the IrCp(CO)2/O2/H2 thermal ALD process for Ir on Ir(211) (doses: 10 Pa for 2 s then 100 Pa for 10 s then 100 Pa for 10 s, with 5 s purges) was studied in a mean-field microkinetic model on r2SCAN+rVV10//rev-vdW-DF2 (worse than guessing on published processes) (remark: this model missed its lab check; every site acts as a step edge in the model; the precursor already loosens a ligand as it lands; the model has no sink for the precursor's carbon, so any that stays limits growth; self-limited growth), where its net GPC (Ir, 300 °C) equals 11 atoms/nm² and its net GPC (Ir, 400 °C) equals 7.2 atoms/nm².